Calculated properties

α-cristobalite SiO2(101) with 4.9 single silanols per nm², Cl atom (in ClHSSb; bonded to Sb) of the adsorbed product of the step O-SbCl2* + H2S → O-SbCl(SH)* + HCl (earlier: SbCl3 binds at O-H and loses Cl as HCl), coverage 0.61 per nm²; HSE06 ΔSCF on r2SCAN+rVV10 geometries (remark: its lab check passed, but had no case like this; the product may have lower forms; less sure, as electrons probably drifted into a level that the hole pulls down); Cl 2p3/2 BE (vs. E_vac of the adsorbate-free surface, one-point calibration to experiment): 204.76 eV
bare AlN (10-10) substrate, Cl atom (bonded to Ta, and to Al of the surface; one of 4 alike) of intact adsorbed TaCl5, coverage 1.08 per nm²; r2SCAN ΔSCF on r2SCAN+rVV10 geometries (remark: its lab check passed, but had no case like this; partly dissociated, with a bond stretched by over 18%; at best metastable, as a reacted form is lower); Cl 2p3/2 BE (vs. E_vac of the adsorbate-free surface, one-point calibration to experiment): 204.19 eV
(111)-oriented CoSi2 with a bare surface ending in the atomic planes Si, Co, Si, Cl atom (bonded to W, and to Co and Si of the surface) of intact adsorbed WOCl4, coverage 0.91 per nm²; RPBE ΔSCF on r2SCAN+rVV10 geometries (remark: its lab check passed, but had no case like this; partly dissociated, with a bond stretched by over 18%; at best metastable, as a reacted form is lower); Cl 2p3/2 binding energy (referenced to the Fermi level, calibrated to one measured line): 198.53 eV
pristine Pt(111), Cl atom (in Cl3Si; bonded to Si, and to Pt of the surface) of reacted SiHCl3 (split into Cl3Si (on Pt) and H (on Pt)), coverage 0.94 per nm²; r2SCAN ΔSCF on r2SCAN+rVV10 geometries (remark: its lab check passed, but had no case like this; other products may be lower); Cl 2p3/2 binding energy (referenced to the Fermi level, calibrated to one measured line): 198.65 eV
distorted cubic TaN(100) without adsorbates, Cl atom (bonded to B, and to Ta of the surface; one of 2 alike) of intact adsorbed BCl3, coverage 0.65 per nm²; r2SCAN ΔSCF on r2SCAN+rVV10 geometries (remark: its lab check passed, but had no case like this; the thin slab distorts; the surface is metastable, as it has a lower form; the slab is probably too thin, so it may be 0.4 eV off; a bond of the surface opens); Cl 2p3/2 binding energy (referenced to the Fermi level, calibrated to one measured line): 200.43 eV
silicon (100) surface in the 2×1 reconstruction with one chlorine atom bonded to each dimer atom, surface Cl atom (bonded to Al of the adsorbate; 2.7 Å above the adsorbate-free surface's top heavy atom) beside reacted AlHMe2 (split into CH4AlCl (with Cl from the slab, on Cl) and CH3 (on Si)), coverage 0.85 per nm²; r2SCAN ΔSCF on r2SCAN+rVV10 geometries (remark: its lab check passed, but had no case like this; other products may be lower); Cl 2p3/2 BE (vs. E_vac of the adsorbate-free surface, one-point calibration to experiment): 203.85 eV
bare m-HfO2(-111) surface, Cl atom (in CH3Cl2Si; bonded to Si, and to Hf of the surface; one of 2 alike) of reacted SiMeCl3 (split into CH3Cl2Si (on Hf and O) and Cl (on Hf)), coverage 0.76 per nm²; r2SCAN ΔSCF on r2SCAN+rVV10 geometries (remark: its lab check passed, but had no case like this; other products may be lower); Cl 2p3/2 BE (vs. E_vac of the adsorbate-free surface, one-point calibration to experiment): 205.58 eV
hydroxylated wurtzite ZnO(0001), with 5.6 bridging OH per nm², Cl atom (bonded to B) of intact adsorbed BCl3, coverage 0.92 per nm²; PBEsol ΔSCF on r2SCAN+rVV10 geometries (remark: its lab check passed, but had no case like this; the slab has an unscreened polarization field; the slab's own field lowers the top's lines by roughly 0.2 eV against the substrate's; at best metastable, as a reacted form is lower; a bond of the surface opens); Cl 2p3/2 BE (vs. E_vac of the adsorbate-free surface, one-point calibration to experiment): 202.14 eV
bare (111) slab of bixbyite-phase In2O3, Cl atom (bonded to O of the surface) of reacted Cl2 (split into Cl (on O) and Cl (on In)), coverage 0.56 per nm²; HSE06 ΔSCF on r2SCAN+rVV10 geometries (remark: its lab check passed, but had no case like this; other products may be lower; less sure, as electrons probably drifted into a level that the hole pulls down); Cl 2p3/2 BE (vs. E_vac of the adsorbate-free surface, one-point calibration to experiment): 205.63 eV
HfO2/SiO2 on strained Si0.5Ge0.5(001) with the in-plane lattice constant of Si, added Cl atom (bonded to 1 Si at 2.07 Å; 0.4 Å into the amorphous SiO2 from the Si0.5Ge0.5/SiO2 interface at the channel's upper face) at a Si dangling bond (backed by one Ge, one O and one Si) with added Cl (charge 0; 0.2 Å into the Si0.5Ge0.5 from the Si0.5Ge0.5/SiO2 interface at the channel's upper face) in a stack; r2SCAN ΔSCF on HSE06 geometries (remark: atoms' shifts narrowly missed their lab check; one small model of the interface; the alloy is an ordered stand-in); Cl 2p3/2 BE referenced to the Si0.5Ge0.5 VBM (calibrated to a single experimental peak): 199.22 eV
bare rutile-phase SnO2 (110) substrate, Cl atom (bonded to Sn of the surface) of reacted SiMe3Cl (split into C3H9Si (on O) and Cl (on Sn)), coverage 0.78 per nm²; PBEsol ΔSCF on r2SCAN+rVV10 geometries (remark: its lab check passed, but had no case like this; other products may be lower); Cl 2p3/2 BE (vs. E_vac of the adsorbate-free surface, one-point calibration to experiment): 204.17 eV
bare InAs (110) substrate, Cl atom (bonded to In of the surface) of the adsorbed product of the step HfCl4 → HfCl3* + Cl*, coverage 0.64 per nm²; PBEsol ΔSCF on r2SCAN+rVV10 geometries (remark: its lab check passed, but had no case like this; the product may have lower forms); Cl 2p3/2 BE (vs. E_vac of the adsorbate-free surface, one-point calibration to experiment): 202.44 eV
NH-terminated TiN(111) (1 ML of NH on the sites of the next N layer), Cl atom (in Cl3Zr; bonded to Zr; accepting an H bond from N; one of 3 alike) of the adsorbed product of the step N-H* + ZrCl4 → N-ZrCl3* + HCl, coverage 1.08 per nm²; RPBE ΔSCF on r2SCAN+rVV10 geometries (remark: its lab check passed, but had no case like this; an idealized termination; the product may have lower forms); Cl 2p3/2 binding energy (referenced to the Fermi level, calibrated to one measured line): 198.43 eV
Si0.5Ge0.5(100)(2×1) surface with one chlorine atom bonded to each end of every dimer, surface Cl atom (bonded to Ge, and to Al of the adsorbate; 0.1 Å above the adsorbate-free surface's top heavy atom) beside reacted AlMe3 (split into C2H6AlCl (with Cl from the slab, on Cl) and CH3 (on Si)), coverage 0.82 per nm²; PBEsol ΔSCF on r2SCAN+rVV10 geometries (remark: its lab check passed, but had no case like this; one random arrangement of the alloy; other products may be lower); Cl 2p3/2 BE (vs. E_vac of the adsorbate-free surface, one-point calibration to experiment): 204.84 eV
pristine β-Ga2O3(010), Cl atom (bonded to 2 Ga of the surface) of the adsorbed product of the step TiCl4 → TiCl3* + Cl*, coverage 0.73 per nm²; PBEsol ΔSCF on r2SCAN+rVV10 geometries (remark: its lab check passed, but had no case like this; the surface is metastable, as it has a lower form; the product may have lower forms); Cl 2p3/2 BE (vs. E_vac of the adsorbate-free surface, one-point calibration to experiment): 205.34 eV
clean (100) surface of germanium with p(2×2) ordering of buckled dimers, Cl atom (in Cl3Si; bonded to Si; one of 6 alike) of the adsorbed product of the step Si2Cl6 → SiCl3* + SiCl3* (SiCl3 = trichlorosilyl), coverage 0.78 per nm²; r2SCAN ΔSCF on r2SCAN+rVV10 geometries (remark: its lab check passed, but had no case like this; the product may have lower forms); Cl 2p3/2 BE (vs. E_vac of the adsorbate-free surface, one-point calibration to experiment): 204.32 eV
bare, unpassivated NiSi(010) (space group No. 62, Pnma setting, b shortest), Cl atom (bonded to Si) of intact adsorbed SiMe2Cl2, coverage 0.89 per nm²; r2SCAN ΔSCF on r2SCAN+rVV10 geometries (remark: its lab check passed, but had no case like this; the thin slab distorts; the surface is metastable, as it has a lower form; at best metastable, as a reacted form is lower); Cl 2p3/2 binding energy (referenced to the Fermi level, calibrated to one measured line): 200.41 eV
hydroxylated hexagonal La2O3(0001) (10.0 OH/nm²), Cl atom (in AlCl; bonded to Al) of the adsorbed product of the step O-H* + O-AlMeCl* → (O)2AlCl* + CH4 (earlier: AlMe2Cl monomer binds at O-H and loses Me as CH4), coverage 0.83 per nm²; r2SCAN ΔSCF on r2SCAN+rVV10 geometries (remark: its lab check passed, but had no case like this; one of several forms of this termination; the surface is metastable, as it has a lower form; the product may have lower forms; a little less sure, as it converged slowly); Cl 2p3/2 BE (vs. E_vac of the adsorbate-free surface, one-point calibration to experiment): 202.57 eV
bare InP (110) substrate, Cl atom (in ClH2Si; bonded to Si) of reacted SiH2Cl2 (split into ClH2Si (on P) and Cl (on In)), coverage 0.68 per nm²; PBEsol ΔSCF on r2SCAN+rVV10 geometries (remark: its lab check passed, but had no case like this; other products may be lower); Cl 2p3/2 BE (vs. E_vac of the adsorbate-free surface, one-point calibration to experiment): 204.81 eV
bare anatase TiO2(101), Cl atom (bonded to Si, and to Ti of the surface) of intact adsorbed Si2Cl6, coverage 0.86 per nm²; PBEsol ΔSCF on r2SCAN+rVV10 geometries (remark: its lab check passed, but had no case like this; at best metastable, as a reacted form is lower); Cl 2p3/2 BE (vs. E_vac of the adsorbate-free surface, one-point calibration to experiment): 205.85 eV
pristine Ti(0001), Cl atom (in Cl4Mo; bonded to Mo, and to 2 Ti of the surface) of the adsorbed product of the step MoCl5 → MoCl4* + Cl*, coverage 0.84 per nm²; PBEsol ΔSCF on r2SCAN+rVV10 geometries (remark: its lab check passed, but had no case like this; the product may have lower forms); Cl 2p3/2 binding energy (referenced to the Fermi level, calibrated to one measured line): 199.76 eV
hydroxylated α-Al2O3(0001), with 15.3 bridging OH per nm², Cl atom (in CH3AlClO3; bonded to Al; accepting an H bond from O) of the adsorbed product of the step O-AlMeCl* + O3 → O-AlCl(OOOMe)* (earlier: AlMe2Cl monomer binds at O-H and loses Me as CH4), coverage 0.73 per nm²; HSE06 ΔSCF on r2SCAN+rVV10 geometries (remark: its lab check passed, but had no case like this; the product may have lower forms); Cl 2p3/2 BE (vs. E_vac of the adsorbate-free surface, one-point calibration to experiment): 202.38 eV
pristine W(110), Cl atom (bonded to 3 W of the surface; one of 3 alike) of reacted PCl3 (split into P (on W) and 3 × Cl (on W)), coverage 0.88 per nm²; RPBE ΔSCF on r2SCAN+rVV10 geometries (remark: its lab check passed, but had no case like this; other products may be lower); Cl 2p3/2 binding energy (referenced to the Fermi level, calibrated to one measured line): 199.60 eV
(0001)-oriented β-Si3N4 with surface concentrations of 6.0 × 10¹⁴ NH2/cm² and 6.0 × 10¹⁴ NH/cm², Cl atom (in Cl4H3N2Si2; bonded to Si; one of 4 alike) of the adsorbed product of the step N-Si(SiCl3)Cl2* + N2H4 → N-Si(SiCl3)Cl(NHNH2)* + HCl (earlier: Si2Cl6 binds at N-H and loses Cl as HCl; SiCl3 = trichlorosilyl), coverage 0.67 per nm²; PBEsol ΔSCF on r2SCAN+rVV10 geometries (remark: its lab check passed, but had no case like this; the product may have lower forms); Cl 2p3/2 BE (vs. E_vac of the adsorbate-free surface, one-point calibration to experiment): 204.58 eV